Computed values

Crystal; Symmetry; Method; Result
MgZn7Si4; P-43m; DFT-r2SCAN; "highest Γ-point phonon frequency of the simulation cell 350.2 cm-1; excess enthalpy over a mechanical mixture of Fm3̄m Mg₂Si and Fm3̄m Zn₂Si 6.978 meV atom⁻¹"
Cd7S4TeSe2; Cm; DFT-PBEsol; "highest Γ-point phonon frequency of the simulation cell 285.5 cm-1; excess enthalpy over a mechanical mixture of Imm2 Cd₇S₄Se₃ and Imm2 Cd₇S₄Te₃ 1.408 meV atom⁻¹"